Computed values

Task: estimate the rev-vdW-DF2//r2SCAN+rVV10 result for the reaction O-AlMe2* + H → O-AlMe* + CH4 (ligand's removal by a hydrogen atom; following O-H* + AlMe3 → O-AlMe2* + CH4; the grafted Al is bonded to one O and one OH of the surface) on α-cristobalite SiO2(101) with single silanols (one OH per surface Si) at 4.9 per nm² (1.63 nm² simulation cell) (remark: not checked against measurements).
Answer: activation energy with respect to the adsorbed reactant 0.52 eV, energy of the transition state above the separated reactants 0.41 eV, reverse barrier height with respect to the products in their adsorbed state 1.72 eV and overall activation energy, largest rise from any state to a later one, with desorption included 0.52 eV

Q: What does r2SCAN-D4//ωB97X-D3(BJ) give for the gas-phase ligand exchange Ru(EtCp)2 + AlCl3 → Ru(EtCp)Cl + Al(EtCp)Cl2 (remark: not checked against measurements)?
A: The enthalpy of reaction at 298 K is 228.1 kJ/mol.

Task: estimate the HSE result for wurtzite GaN co-doped with Mg (25% of cation sites) and Si (25% of cation sites) (cell and ions relaxed to zero stress, single Ga24Mg12Si12N48 SQS cell) (remark: not checked against measurements).
Answer: thickness-extensional coupling factor squared, k_t² 3.6 %

Task: estimate the r2SCAN+rVV10 result for layered hexagonal (held flat) AlN with B on 16.7% of the cation sites (clamped to the wurtzite phase's (0001) plane at -1% biaxial strain, one quasi-random Al40B8N48 cell) (remark: not checked against measurements).
Answer: a-axis length 2.988 Å and c 4.909 Å

Q: What does GGA-PBEsol give for Li2PdIn (F-43m, No. 216) (remark: not checked against measurements)?
A: The squared Drude plasma energy is 52.1 eV².

Q: What does r2SCAN+rVV10 give for wurtzite AlN co-doped with Mg (25% of cation sites) and W (8.33% of cation sites) (cell and ions relaxed to zero stress, single Al32Mg12W4N48 SQS cell)?
A: The unit-cell volume per cation site is 22.42 Å3, the c/a axial ratio is 1.572 and the mean dimensionless internal parameter, u is 0.3849.

Q: What does r2SCAN on PBEsol geometries give for a random distribution of Mo on the Ta sublattice of tantalum carbide (Fm-3m, No. 225) (2.9 defects per 100 lattice sites, i.e. 6% of the Ta sublattice)?
A: The approximate Ta share of the projected DOS at the Fermi level is 75 %, the approximate C share of the projected DOS at the Fermi level is 15 % and the approximate Mo share of the projected DOS at the Fermi level is 10 %.

Task: estimate the LAK on r2SCAN geometries result for an O atom (bonded to 2 Ga and 2 Zn; 3.52 Å from the defect) at interstitial H (charge -1; as a hydroxyl; nearest metals Zn at 2.5 Å, Zn at 2.6 Å, Zn at 2.7 Å, Ga at 2.8 Å and Ga at 2.8 Å) in amorphous In-Ga-Zn oxide (In:Ga:Zn = 1:3:6) (remark: such values missed their lab check; a learned potential made the glass; metals trap two of the electrons, and in HSE06 such forms are almost never as stable as charge +1).
Answer: C_Q (e²qQ/h) of ¹⁷O 2.75 MHz

Q: What does scalar-relativistic r2SCAN give for the isolated neutral Cl–Bi diatomic system (b = 0 trajectory on the lowest electronic state found, as a function of relative translational energy) (remark: not checked against measurements)?
A: The minimum internuclear distance at a collision energy of 300 eV is 0.876 Å, the minimum internuclear distance at a collision energy of 1000 eV is 0.629 Å and the minimum internuclear distance at a collision energy of 3000 eV is 0.4376 Å.

Task: estimate the rev-vdW-DF2 result for Mo(CO)6 adsorbed on Mo(110) precovered with 9.1 NH per nm² (1.75 nm² cell).
Answer: shortest adsorbate-surface Mo-Mo bond length 2.91 Å, smallest bond length between C of the adsorbate and Mo of the surface 2.06 Å, smallest bond length between O of the adsorbate and Mo of the surface 2.10 Å, longest Mo–C bond in the adsorbed species 2.20 Å and longest C–O bond in the adsorbed species 1.36 Å

Q: What does DD-PBE0 give for F-doped amorphous In-Ga-O (one F_O, In:Ga = 3:1) (on a host O site, original nearest neighbours Ga (1.84 Å), Ga (1.98 Å), In (2.24 Å) and In (2.43 Å)) (remark: a learned potential made the glass; not checked against measurements; one site in one model)?
A: The incorporation energy of ½F2 into the O vacancy (initial charge 0, final charge +1, Fermi energy at the CBM, negative if exothermic) is -4.51 eV and the incorporation energy of ½F2 into the O vacancy (initial charge +2, final charge +1, Fermi energy at the CBM, negative if exothermic) is -4.11 eV.

Q: What does PBEsol on r2SCAN geometries give for Ir replacing Ru at the coherent twin interface with (10-11) twin plane in ruthenium (P63/mmc, No. 194) (remark: not checked against measurements)?
A: The ΔE_seg (smaller-volume site in the fault plane, negative = segregation favored) is 0.004 eV and the minimum segregation energy among sites near the fault, negative if attractive is -0.003 eV.

Q: What does binary-encounter-Bethe (BEB) theory on Hartree-Fock orbitals with an ωB97M-V threshold give for gaseous CuFCl (name: chlorofluorocopper) (remark: not checked against measurements; Hartree-Fock's electronic state may differ from DFT's)?
A: The total ionization cross section at an incident electron energy of 100 eV is 6.71 Å², the total ionization cross section at an incident electron energy of 200 eV is 5.81 Å², the total ionization cross section at an incident electron energy of 500 eV is 3.79 Å² and the total ionization cross section at an incident electron energy of 1000 eV is 2.43 Å².

Task: estimate the r²SCAN result for an O atom (bonded to 4 In; 2.66 Å from the defect) at interstitial H (charge -1; as H on metal; nearest metals In at 1.8 Å, In at 2.2 Å, Ga at 2.6 Å, In at 2.8 Å and In at 3.4 Å) in a-InGaZnO (In:Ga:Zn = 3:1:1) (remark: such values missed their lab check; a learned potential made the glass; usually not the lowest form at this charge; includes a lasting rearrangement of the glass).
Answer: C_Q (e²qQ/h) of ¹⁷O 3.26 MHz and EFG asymmetry parameter η 0.44

Task: estimate the LAK on r2SCAN geometries result for an In atom (bonded to 5 O at 2.04 to 2.20 Å) in a-InGaZnO (In:Ga:Zn = 4:2:3) (melt-quench model no. 1, without defects) (remark: such values missed their lab check, which had only other elements; a learned potential made the glass).
Answer: C_Q(¹¹⁵In) -129 MHz

Task: estimate the HSE06 on r2SCAN+rVV10 geometries result for arsenic-doped 2H-WS2 (P63/mmc) at a doping concentration of 2.3×10²¹ cm⁻³ (6.25% of S sites) (bulk layered structure, periodically repeated neutral impurities, r2SCAN+rVV10 lattice of the pure host, spin-orbit coupling not included) (remark: not checked against measurements).
Answer: VBM position above E_F in the charged, jellium-compensated undoped cell with the same hole count 0.773 eV